First-principles data

## CsTaF₆ in Fm-3m
DFT-PBE results
volumetric mass density: 2.88 g/cm^3

## LaCrOTe₂ in Pnma
DFT (r2SCAN) results
volumetric mass density: 6.63 g/cm^3
decomposition energy ΔEd (compound minus competing phases): 19 meV atom⁻¹
atomization energy per atom: 4.82 eV per atom

## Hf₄C₃Br₂ in P-3m1
r2SCAN+rVV10 results
volumetric mass density: 10.36 g/cm^3
decomposition energy ΔEd (compound minus competing phases): 12 meV atom⁻¹
atomization energy per atom: 7.13 eV per atom
Fermi-level density of states: 0.15 per eV per atom

## RbAu in P4₂/nmc
DFT (r2SCAN) results
volumetric mass density: 6.45 g/cm^3
atomization energy per atom: 2.38 eV per atom
measured: RbAu (CsCl type, Pm-3m): density 6.78 g/cm³

## Th₂Be in I4/mcm
DFT (r2SCAN) results
volumetric mass density: 10.52 g/cm^3
atomization energy per atom: 5.14 eV per atom
Fermi-level density of states: 0.85 per eV per atom

## Tm4NiGe3 in Cm
DFT-PBE results
volumetric mass density: 9.18 g/cm^3
decomposition energy ΔEd (compound minus competing phases): 78 meV atom⁻¹
Fermi-level density of states: 0.92 per eV per atom

## KSc2Se6 in Immm
r2SCAN+rVV10 results
volumetric mass density: 4.45 g/cm^3
decomposition energy ΔEd (compound minus competing phases): 97 meV atom⁻¹
atomization energy per atom: 4.13 eV per atom
Fermi-level density of states: 0.36 per eV per atom

## VFe₅Ga₂ in I4₁/amd
DFT-PBE results
volumetric mass density: 8.41 g/cm^3
decomposition energy ΔEd (compound minus competing phases): 66 meV atom⁻¹
atomization energy per atom: 4.55 eV per atom
Fermi-level density of states: 0.88 per eV per atom

## beta2-Na₂UF₆
r2SCAN+U results
volumetric mass density: 5.79 g/cm^3
measured: density 5.74 g/cm³ (β2, hexagonal, X-ray diffraction)

## CaPt2B in P6222
DFT (r2SCAN) results
volumetric mass density: 11.26 g/cm^3
decomposition energy ΔEd (compound minus competing phases): -9 meV atom⁻¹
atomization energy per atom: 5.78 eV per atom
Fermi-level density of states: 0.41 per eV per atom

## Zr₃P in Pnma
DFT-PBEsol results
volumetric mass density: 6.58 g/cm^3
Fermi-level density of states: 0.90 per eV per atom

## FeAsO₄ in I4₁md
DFT (r2SCAN) results
volumetric mass density: 5.50 g/cm^3
decomposition energy ΔEd (compound minus competing phases): 64 meV atom⁻¹
atomization energy per atom: 4.54 eV per atom
measured: FeAsO4 (monoclinic, P21/c): density 4.32 g/cm³ (single crystal, specific gravity)

## LiVO₃ in R3c
DFT (r2SCAN) results
volumetric mass density: 3.73 g/cm^3
decomposition energy ΔEd (compound minus competing phases): 26 meV atom⁻¹
atomization energy per atom: 5.46 eV per atom
measured: LiVO3 (monoclinic, C2/c): density 3.0005 g/cm³

## Pt₂BeI in P4/nmm
r2SCAN+rVV10 results
volumetric mass density: 11.68 g/cm^3
decomposition energy ΔEd (compound minus competing phases): 157 meV atom⁻¹
atomization energy per atom: 4.72 eV per atom
Fermi-level density of states: 0.43 per eV per atom

## Si2O2NF in Cc
optB86b-vdW results
volumetric mass density: 2.58 g/cm^3
decomposition energy ΔEd (compound minus competing phases): 40 meV atom⁻¹

## Cs₃BO₃ in Cc, spin polarization neglected
DFT-PBE results
volumetric mass density: 4.13 g/cm^3
atomization energy per atom: 4.38 eV per atom

## RbTaSe₃ in P6₃mc
r2SCAN+rVV10 results
volumetric mass density: 5.83 g/cm^3
decomposition energy ΔEd (compound minus competing phases): 9 meV atom⁻¹
atomization energy per atom: 4.55 eV per atom

## CaCd₂Fe(SO₄)₄ in Pm
DFT (r2SCAN) results
volumetric mass density: 4.00 g/cm^3
decomposition energy ΔEd (compound minus competing phases): 25 meV atom⁻¹
atomization energy per atom: 4.46 eV per atom

## NdPd₄Sb₁₂ in Im-3
DFT (r2SCAN) results
volumetric mass density: 7.71 g/cm^3
decomposition energy ΔEd (compound minus competing phases): 105 meV atom⁻¹
Fermi-level density of states: 0.60 per eV per atom

## Ba₃Bi₂CrO₃ in P-6m2
DFT (r2SCAN) results
volumetric mass density: 6.52 g/cm^3
decomposition energy ΔEd (compound minus competing phases): 105 meV atom⁻¹
atomization energy per atom: 4.49 eV per atom
Fermi-level density of states: 0.41 per eV per atom

## CeScO3 in Pnma
DFT (r2SCAN) results
volumetric mass density: 5.90 g/cm^3
decomposition energy ΔEd (compound minus competing phases): -30 meV atom⁻¹
atomization energy per atom: 7.09 eV per atom

## wurtz-stannite Li₂CdGeO₄
DFT-PBE results
volumetric mass density: 4.50 g/cm^3
decomposition energy ΔEd (compound minus competing phases): -36 meV atom⁻¹
atomization energy per atom: 4.29 eV per atom

## NbPS in Immm
DFT (r2SCAN) results
volumetric mass density: 5.28 g/cm^3
decomposition energy ΔEd (compound minus competing phases): 42 meV atom⁻¹
atomization energy per atom: 5.22 eV per atom
Fermi-level density of states: 0.46 per eV per atom
measured: density 5.29 g/cm³ (powder)

## L12 LuPt₃ in Pm-3m
DFT (r2SCAN) results
volumetric mass density: 18.98 g/cm^3
atomization energy per atom: 6.46 eV per atom
Fermi-level density of states: 0.74 per eV per atom